Crystal  Case  Functional  Remark  Shortest adsorbate–surface H–O distance (H of the adsorbate, O of the surface) [Å]  Δz of the precursor's Hf from the undisturbed layer's top heavy atom, positive above it [Å]  net Bader charge of the adsorbed molecule [e]
OH-terminated amorphous SiO₂ (4.1 OH nm⁻²)  (cyclopentadienyl)tris(dimethylamido)hafnium adsorbed on a full inhibitor layer of benzotriazole (bound by benzotriazole + OH* → C6H4N3* + H2O; 2.1 per nm²), less one molecule per cell,, 1.45 nm² supercell  r2SCAN+rVV10  one patch of a glass that a learned potential made; the reference layer relaxed to a lower form; the slab has a lower form  2.25  0.8  0.04